hexagonal titanium ruthenium tungsten nitride (TiRuWN3) (#174) was studied in DFT-LDA, where its DOS near E_F (about ±0.2 eV) equals 0.458 states/eV per atom. Within optB86b-vdW, tetragonal intermetallic Hf2Ru (#123) (lattice parameters set to Ta2Ru values) is found to have a DOS near E_F (about ±0.2 eV) of 0.734 states/eV per atom. Within BEEF-vdW, hexagonal barium zinc germanide (BaZnGe) (#194) (lattice parameters set to CaZnGe values) is found to have a DOS near E_F (about ±0.2 eV) of 0.152 states/eV per atom. orthorhombic intermetallic Ti2MoAl2 (#38) was studied in MS-PBEl, where its DOS near E_F (about ±0.2 eV) equals 0.688 states/eV per atom.